Simulation summary

* ordered Cs₀.₅K₀.₃₇₅Rb₀.₁₂₅CdSb₀.₅As₀.₅ (#1): MACE-MPA-0 (machine-learned potential) energy of mixing ΔE_mix (reference states: CsRbCd₂SbAs and CsKCd₂SbAs, both in space group P1) -0.405 meV atom⁻¹
* ordered Cs₀.₅K₀.₁₂₅Rb₀.₃₇₅CdSb₀.₅As₀.₅ (#1): HSE06 hybrid DFT energy of mixing ΔE_mix (reference states: CsRbCd₂SbAs and CsKCd₂SbAs, both in space group P1) 0.229 meV atom⁻¹